First-principles data

perovskite SrZrO3 with 2 substitutional Ta_Zr and 1 V_Sr in 8 formula units, lowest-energy configuration found, zero stress, space group P1, pseudocubic axes with a ≤ b ≤ c by DFT (PBEsol) (remark: not checked against measurements; includes local shifts around the defects) → average a-axis polar displacement of zirconium atoms 0.002 Å, site-averaged Zr polar displacement δb 0.009 Å, average polar displacement of Zr along c 0.024 Å
perovskite BaZrO3 with 1 Mg for Zr and 1 O vacancy in 8 formula units, lowest arrangement found, stress-free, space group Cm, pseudocubic axes a ≤ b ≤ c by DFT-LDA (remark: not checked against measurements; functionals disagree on whether it's polar; includes local shifts around the defects) → average a-axis polar displacement of zirconium atoms 0.005 Å, site-averaged Zr polar displacement δb 0.005 Å, average polar displacement of Zr along c 0.046 Å
perovskite BaZrO3 with 1 N for O and 1 F for O in 8 formula units, lowest arrangement found, stress-free, space group Pmm2, pseudocubic axes a ≤ b ≤ c by r2SCAN+rVV10 (remark: not checked against measurements; its symmetry isn't settled; includes local shifts around the defects) → average a-axis polar displacement of zirconium atoms 0.002 Å, site-averaged Zr polar displacement δb 0.000 Å, average polar displacement of Zr along c 0.000 Å, ionic polarization P_ion (nominal charges) 0.4 μC cm⁻²
perovskite BaZrO3 with 1 Zn for Zr and 1 O vacancy in 8 formula units, lowest arrangement found, stress-free, space group Cm, pseudocubic axes a ≤ b ≤ c by r2SCAN+rVV10 (remark: not checked against measurements; its symmetry isn't settled; includes local shifts around the defects) → average a-axis polar displacement of zirconium atoms 0.000 Å, site-averaged Zr polar displacement δb 0.000 Å, average polar displacement of Zr along c 0.046 Å
perovskite SrZrO3 with 1 substitutional W_Zr and 1 V_Sr in 8 formula units, lowest-energy configuration found, zero stress, space group P1, pseudocubic axes with a ≤ b ≤ c by r2SCAN+rVV10 (remark: not checked against measurements; includes local shifts around the defects) → average a-axis polar displacement of zirconium atoms 0.016 Å, site-averaged Zr polar displacement δb 0.013 Å, average polar displacement of Zr along c 0.039 Å